Relaxed structures from a DFT study of the reaction CHCCHCC* → CCCHCC* + H* on Al/Co-terminated CoAl(110) precovered with 3.3 I per nm²

They can include metastable forms and reference structures, such as a clean host or a free molecule. Learned potentials proposed many of the starting structures, and made any amorphous part.

A slab (Al32Co32I3), relaxed in rev-vdW-DF2 with the first 32 atoms held:
67
Lattice="9.8332 0 0 -3.2777 9.2708 0 0 0 22.5" pbc="T T F"
Al 0 0 6
Co 2.458 0 6
Al 4.917 0 6
Co 7.375 0 6
Co -0.819 2.318 6
Al 1.639 2.318 6
Co 4.097 2.318 6
Al 6.555 2.318 6
Al -1.639 4.635 6
Co 0.819 4.635 6
Al 3.278 4.635 6
Co 5.736 4.635 6
Co -2.458 6.953 6
Al 0 6.953 6
Co 2.458 6.953 6
Al 4.917 6.953 6
Co 0.819 1.159 8.007
Al 3.278 1.159 8.007
Co 5.736 1.159 8.007
Al 8.194 1.159 8.007
Al 0 3.477 8.007
Co 2.458 3.477 8.007
Al 4.917 3.477 8.007
Co 7.375 3.477 8.007
Co -0.819 5.794 8.007
Al 1.639 5.794 8.007
Co 4.097 5.794 8.007
Al 6.555 5.794 8.007
Al -1.639 8.112 8.007
Co 0.819 8.112 8.007
Al 3.278 8.112 8.007
Co 5.736 8.112 8.007
Co 2.451 0.009 9.995
Al 4.917 0.002 10.024
Co -0.814 2.324 9.997
Co 4.09 2.313 9.998
Al 6.555 2.319 10.01
Co 0.826 4.629 9.995
Al 3.269 4.643 10.016
Co 5.738 4.645 9.998
Al 8.193 4.635 10.024
Al -0.001 6.954 9.999
Co 2.467 6.95 9.995
Co 7.365 6.958 9.995
Al -3.27 9.266 10.015
Co 4.093 9.264 9.998
Al 1.638 2.319 10.057
Al 4.916 6.954 10.058
Co -0.823 5.794 11.924
Co 0.82 8.117 11.924
Co 0.785 1.122 12.003
Co 5.751 1.185 12.004
Al 8.192 1.162 11.983
Co 2.488 3.519 12.004
Al 4.915 3.479 11.983
Co 7.356 3.456 12.004
Co 4.069 5.754 12.005
Co 5.761 8.159 12.004
Al 3.266 1.154 12.1
Al 0.008 3.485 12.1
Al 1.573 5.842 12.083
Al 6.557 5.808 12.101
Al -1.576 8.069 12.083
Al 3.273 8.103 12.1
I 6.554 2.319 14.21
I 3.246 4.659 14.24
I -3.244 9.25 14.239
